Formula	Symmetry	Method	Result
SrScAu<sub>2</sub>	No. 123	DFT (r2SCAN)	mean Bader basin volume (Sr) 19.2 Å³; mean Bader basin volume (Sc) 11.2 Å³; mean Bader basin volume (Au) 30.9 Å³
ZrVB<sub>3</sub>	No. 63	DFT (r2SCAN)	computed band gap 0.00 eV
Zr<sub>2</sub>TiPdN	No. 123	DFT (r2SCAN)	absorption of a small sphere in water (400 to 700 nm) 17 μm²/μm³; absorption of a small sphere in water (700 to 1350 nm) 5.9 μm²/μm³
ScTi2AlC	P4/mmm	DFT (r2SCAN)	interband ε2 (3 eV) 17; interband ε2 (5 eV) 8.9
NaMoO2(AsO4)	Pca21	r²SCAN shifted to the HSE06 gap	onset of direct absorption at 1 per μm 4.40 eV; computed onset above band gap 0.18 eV; onset of direct absorption at 10 per μm 4.82 eV; direct absorption at 589 nm 0.00 per μm; efficiency of an ideal solar cell 0.5 μm thick by direct absorption 0.0 %
LiCa2NSe	P4/mmm	r²SCAN shifted to the HSE06 gap	refractive index at long wavelengths 2.32; electronic permittivity 5.36; refractive index at 589 nm 2.49; birefringence at long wavelengths 0.170; birefringence at 589 nm 0.240; onset of direct absorption at 1 per μm 1.92 eV
Ti<sub>2</sub>PdPtCu<sub>2</sub>In<sub>2</sub>	No. 115	DFT (r2SCAN)	permittivity at 633 nm (ε1) 3.4; permittivity at 633 nm (ε2) 14
La<sub>3</sub>Ru<sub>2</sub>Zn<sub>9</sub>	No. 71	DFT (r2SCAN)	electrons per atom (filled shells, La 5d) 2.9; band centre from the Fermi level (filled shells, La 5d) -2.32 eV; electrons per atom (filled shells, La 4f) 0.2; band centre from the Fermi level (filled shells, La 4f) -1.45 eV; electrons per atom (filled shells, Ru 4d) 7.8; band centre from the Fermi level (filled shells, Ru 4d) -1.95 eV